{"formula": "RbAu2PSe4", "sg": "I222", "case": "(010)-oriented surface, 4.0 Å film", "xc": "DFT-r2SCAN", "ionization potential (IP) [eV]": 5.46}
{"formula": "ZnAlAsSe", "sg": "R3m", "xc": "DFT-PBEsol", "bulk elastic modulus [GPa]": 68}
{"formula": "InGa2N2As", "sg": "Imm2", "xc": "DFT-HSE06", "ΔE_f [eV per atom]": -0.09}
{"formula": "BaMgPt2Al", "sg": "I-4m2", "case": "(100)-oriented surface, 4.3 Å film", "xc": "DFT-HSE06", "work function φ [eV]": 2.60}
{"formula": "GdPtSi", "sg": "I41md", "case": "(110)-oriented surface, 7.2 Å film", "xc": "DFT-PBEsol", "specific surface energy [J m⁻²]": 1.43}
{"formula": "KVCl6", "sg": "F-43m", "case": "neutral vacant vanadium site (Va_V), 32-atom cell", "xc": "DFT-HSE06", "calculated electronic gap between occupied and empty levels [eV]": 1.053, "total magnetization of the cell [Bohr magnetons]": 1, "largest atomic spin magnetic moment [Bohr magnetons]": 0.953}
{"formula": "VTeSe4", "sg": "C2/m", "case": "Sb substituting for Te (Sb_Te), 1 in 6", "xc": "HSE06+D3(BJ)", "total magnetization of the cell [Bohr magnetons]": 7.009, "largest atomic spin magnetic moment [Bohr magnetons]": 1.742}
{"formula": "MgMnZn6", "sg": "Amm2", "case": "(010) surface, 12.4 Å film", "xc": "DFT-HSE06", "magnetization M [μB/atom]": 0.45}
{"formula": "ThOHCl", "sg": "R-3m", "case": "ultrathin sheet, 3 layers", "xc": "DFT-r2SCAN", "hole effective mass m_h* harmonically averaged over directions [m_0]": 3.047}
{"formula": "Rh10GeAs4", "sg": "C2/m", "case": "Co substituting for Rh (CoRh) (site 4 of 5), 1 in 30", "xc": "DFT-PBEsol", "ΔE_sub [eV]": 0.80}
{"formula": "PdTl2F6", "sg": "P-3m1", "case": "(10-11)-oriented surface, 10.4 Å film", "xc": "DFT-HSE06", "ionization potential (IP) [eV]": 8.52}
{"formula": "Mg2CdS3", "sg": "Fdd2", "case": "(010)-oriented surface, 18.1 Å film", "xc": "HLE17", "CBM depth below vacuum [eV]": 4.20}
{"formula": "CaMg4Pd2", "sg": "P42/mnm", "case": "(001)-oriented surface, 8.8 Å film", "xc": "DFT-HSE06", "work function φ [eV]": 3.63}
{"formula": "BaLaAu4", "case": "(11-20)-oriented slab, about 7 Å thick (on the ordered crystal's own axes), with Pt for the outermost Au", "xc": "DFT-r2SCAN", "calculated E_gap [eV]": 0.00}
{"formula": "Mg6STeSe4", "sg": "C2/m", "xc": "DFT-PBEsol", "static dielectric constant κ": 19.8}
{"formula": "AuCuSn2", "sg": "P-3m1", "case": "neutral vacant Cu site (VCu) (next to 1 Au, 1 Cu and 6 Sn), 36-atom cell", "xc": "r2SCAN+D3(BJ)-ATM", "average DOS within approximately ±0.4 eV of the Fermi level [states/eV per atom]": 0.329}
{"formula": "ScAu2Zn", "sg": "Fm-3m", "case": "(110)-oriented surface, 9.2 Å film", "xc": "optPBE-vdW", "remark": "doubtful", "average DOS within approximately ±0.2 eV of the Fermi level [states/eV per atom]": 0.594}
{"formula": "1T'-TaTe2", "sg": "C2/m", "xc": "rVV10", "average DOS within approximately ±0.4 eV of the Fermi level [states/eV per atom]": 0.422, "VRH shear modulus G [GPa]": 24.44, "Hill-averaged Young's modulus [GPa]": 61.33, "Hill-averaged Poisson ratio": 0.255}
{"formula": "TaV2W2Si10", "sg": "I4/mmm", "case": "Mo substituting for W (Mo_W), 25% Mo", "xc": "HISS", "average DOS within approximately ±0.4 eV of the Fermi level [states/eV per atom]": 0.217}
{"formula": "Ga5Al3N6P2", "sg": "Cm", "case": "B substituting for Al (BAl) (site 3 of 3), 1 in 6", "xc": "r2SCAN+SOC", "remark": "doubtful: it includes the strain energy of another functional's geometry", "ΔE_sub [eV]": 2.71}
{"formula": "Ti2CSi MAX phase", "case": "Sn substituting for Si (SnSi), 1 in 8", "xc": "DFT (LDA)", "average DOS within approximately ±0.4 eV of the Fermi level [states/eV per atom]": 0.386}
{"formula": "Mg2CuAs2O8", "sg": "P-1", "case": "neutral O vacancy (site 4 of 4), 26-atom cell", "xc": "r2SCAN+rVV10", "total magnetization of the cell [Bohr magnetons]": 2, "largest atomic spin magnetic moment [Bohr magnetons]": 0.690}
{"formula": "NiCuZnAl", "sg": "P4mm", "xc": "DFT-PBEsol", "average volume per atom [Å³/atom]": 12.1}
{"formula": "TaOI2", "sg": "C2/m", "case": "ultrathin sheet, 2 layers", "xc": "HSE06+D3", "calculated E_gap [eV]": 1.79}
{"formula": "In3Ga2As3Sb2", "sg": "Imm2", "case": "(100)-oriented surface, 8.6 Å film", "xc": "HISS", "calculated smallest direct gap [eV]": 1.442}
{"formula": "V2O5", "sg": "Fdd2", "experiment": "V2O5 (Pmmn): band gap = 2.1 eV", "xc": "DD-PBE0", "calculated width of the largest electronic gap close to E_F [eV]": 5.776, "calculated electronic gap between occupied and empty levels [eV]": 5.776}
{"formula": "Hf2CrSi2", "sg": "P4/mbm", "case": "(100)-oriented surface, 9.6 Å film", "xc": "DFT-r2SCAN", "average DOS within approximately ±0.2 eV of the Fermi level [states/eV per atom]": 0.571, "spin polarisation of the electronic states near the Fermi level [%]": -24.40, "largest atomic spin magnetic moment [Bohr magnetons]": 3.150}
{"formula": "Hg5S2Te3", "sg": "I-4m2", "case": "I substituting for S, 1 in 10", "xc": "DFT (LDA)", "calculated electronic gap between occupied and empty levels [eV]": 0.000}
{"formula": "Sr2Zn2GeSn", "sg": "P-6m2", "case": "(11-20)-oriented surface, 8.9 Å film", "xc": "r2SCAN+rVV10", "calculated E_gap [eV]": 0.38}
{"formula": "CdZnSSe", "sg": "Pm", "case": "(010) surface, 10.1 Å film", "xc": "vdW-DF-cx", "CBM depth below vacuum [eV]": 3.84}
{"formula": "Sc12Ir2Te3Se", "sg": "P-6", "xc": "DFT-PBEsol", "average DOS within approximately ±0.4 eV of the Fermi level [states/eV per atom]": 1.030, "mixing enthalpy with respect to P-62m Sc6IrTe2 and P-62m Sc6IrSe2 [meV atom⁻¹]": 5.980}
{"formula": "Sc5CoAg4", "sg": "P4/mmm", "case": "(110)-oriented surface, 6.9 Å film", "xc": "DFT (LDA)", "average DOS within approximately ±0.2 eV of the Fermi level [states/eV per atom]": 1.031, "largest atomic spin magnetic moment [Bohr magnetons]": 0.004}